Simulation summary

Task: estimate the GGA-PBEsol result for Al2 Cd1 Mg2 S6 in C2/m, monoclinic.
Answer: ΔH_f -1.11 eV per atom

Q: What does r2SCAN meta-GGA give for Cd1 Pb4 Te5 in I4/mmm, tetragonal?
A: The ΔH_f is -0.47 eV per atom.

Task: estimate the HSE06 hybrid DFT result for Hf1 N1 W1 in P4/nmm, tetragonal.
Answer: ΔH_f -1.13 eV per atom

Q: What does GGA-PBEsol give for La1 Ni3 Pd1 Pt1 in Imma, orthorhombic?
A: The ΔH_f is -0.46 eV per atom.

Q: What does SevenNet-0 (machine-learned potential) give for Al2 Fe1 Pd1 in P4/mmm, tetragonal?
A: The ΔH_f is -0.70 eV per atom.

Q: What does GGA-PBEsol give for SnSi3CGe3 in P3m1?
A: The ΔH_f is 0.22 eV per atom.

Q: What does r2SCAN+rVV10 give for Pt3 Sn1 Te8 in C2/m, monoclinic (remark: doubtful: it includes the strain energy of another functional's geometry)?
A: The ΔH_f is -0.37 eV per atom.

Q: What does RPA@PBEsol give for Al1 Co1 Ru1 Zr1 in F-43m, cubic (remark: doubtful: it includes the strain energy of another functional's geometry)?
A: The ΔH_f is -0.60 eV per atom.

Measurements on VC (B1, Fm-3m) find a formation enthalpy of -105.1 kJ/mol (298 K).
Q: What does PET-MAD-S 1.6 (machine-learned potential) give for VC in P63/mmc (started as NiAs type)?
A: The ΔH_f is -0.39 eV per atom.

Q: What does DFT-LDA give for Co3 Cu1 Hf2 in P63/mmc, hexagonal (remark: doubtful)?
A: The ΔH_f is -0.35 eV per atom.

Task: estimate the r2SCAN+rVV10 result for Ta2AlC MAX phase in P63/mmc, hexagonal (remark: doubtful: it includes the strain energy of another functional's geometry).
Answer: ΔH_f -0.61 eV per atom

Task: estimate the rSCAN result for Ca1 I1 O6 Tl1 in P312, trigonal.
Answer: ΔH_f -1.28 eV per atom

Task: estimate the vdW-DF-cx result for SrBi2S4 in R-3m (remark: doubtful: it includes the strain energy of another functional's geometry).
Answer: ΔH_f -0.98 eV per atom

Task: estimate the GGA-PBEsol result for As1 B4 In1 P1 Sb3 in P1, triclinic.
Answer: ΔH_f 0.33 eV per atom

Q: What does MACE-MPA-0 (machine-learned potential) give for InGaAlTe4 in P-4 (P-4 order with 67% unlike pairs) (remark: doubtful)?
A: The ΔH_f is -0.36 eV per atom.

Q: What does GGA-PBEsol give for Se1 Si1 Ti1 in P4/nmm, tetragonal?
A: The ΔH_f is -0.96 eV per atom.

Task: estimate the MS-B86bl result for Ag4 Ba2 Ge3 In1 in P-4m2, tetragonal.
Answer: ΔH_f -0.33 eV per atom

Task: estimate the DFT-LDA result for RuAu7 in Fm-3m (remark: doubtful: it includes the strain energy of another functional's geometry).
Answer: ΔH_f 0.26 eV per atom

Q: What does r2SCAN meta-GGA give for Ta3Ti2W3 in Immm?
A: The ΔH_f is -0.04 eV per atom.

Q: What does HSE06 hybrid DFT give for Rh1 Ta1 in Pmma, orthorhombic (remark: doubtful: it includes the strain energy of another functional's geometry)?
A: The ΔH_f is -0.59 eV per atom.

Q: What does rVV10 give for WPd2Se6 in C2/m?
A: The ΔH_f is -0.18 eV per atom.

Task: estimate the r2SCAN+rVV10 result for As3 Bi1 Ru2 in Pm, monoclinic (remark: doubtful: it includes the strain energy of another functional's geometry).
Answer: ΔH_f -0.25 eV per atom

Task: estimate the HSE06 hybrid DFT result for Al4 Cu1 Mn1 Se8 in R3m, rhombohedral.
Answer: ΔH_f -0.86 eV per atom

Task: estimate the PET-OMat-S (machine-learned potential) result for Al4 Ru5 Ti1 in P4/mmm, tetragonal.
Answer: ΔH_f -0.66 eV per atom

Q: What does MS1 give for TaNbPtCo3 in R3m (remark: doubtful: it includes the strain energy of another functional's geometry)?
A: The ΔH_f is -0.27 eV per atom.

Q: What does TM give for Be1 Cd1 Ge1 O4 in I-4, tetragonal?
A: The ΔH_f is -1.89 eV per atom.

Task: estimate the SCAN result for Fe1 Nb1 Ta2 Zr2 in C2/m, monoclinic (remark: doubtful: it includes the strain energy of another functional's geometry).
Answer: ΔH_f -0.06 eV per atom

Q: What does BEEF-vdW give for Sc4IrAu2Zn in R-3m?
A: The ΔH_f is -0.72 eV per atom.

Task: estimate the r2SCAN meta-GGA result for MgHg5S2Te4 in P3m1 (remark: doubtful).
Answer: ΔH_f -0.30 eV per atom

Q: What does PET-OMat-S+D3(BJ) (machine-learned potential) give for In4Al2NAs5 in P3m1?
A: The ΔH_f is -0.17 eV per atom.

Q: What does DFT-LDA give for LuInTe3 in Cmc21 (remark: doubtful: it includes the strain energy of another functional's geometry)?
A: The ΔH_f is -0.73 eV per atom.

Q: What does r2SCAN meta-GGA give for Fe5 Ni4 Si3 in C2/m, monoclinic (remark: doubtful: it includes the strain energy of another functional's geometry)?
A: The ΔH_f is -0.23 eV per atom.